First-principles data

- BHF2_ads on platinum (111): rev-vdW-DF2 (remark: some starts fell apart, so it may be short-lived) d_max(F-B) within the adsorbate 1.33 Å, boron–hydrogen bond length in the adsorbate 1.20 Å